{"compound": "BiBa2H", "space_group": "Pnma", "method": "HSE06", "calculated least direct gap [eV]": 1.50}
{"compound": "epsilon-V4Ag2O11", "method": "PBE", "calculated least direct gap [eV]": 0.92}
{"compound": "V2K4O7", "space_group": "C2/m", "method": "r²SCAN+U", "calculated least direct gap [eV]": 3.90}
{"compound": "PbAsF9", "space_group": "C2/c", "method": "HSE06", "calculated least direct gap [eV]": 4.41}
{"compound": "AcKCs2I6", "space_group": "P2_1/c", "method": "HSE06", "calculated least direct gap [eV]": 4.99}
{"compound": "MoMg3Li5O8F", "space_group": "R3", "method": "r²SCAN", "calculated least direct gap [eV]": 2.87}
{"compound": "KNaHg2Cl6", "space_group": "Pmc21", "method": "HSE06", "calculated least direct gap [eV]": 3.75}
{"compound": "LiLaSiO4", "space_group": "I-4", "method": "HSE06", "calculated least direct gap [eV]": 6.83}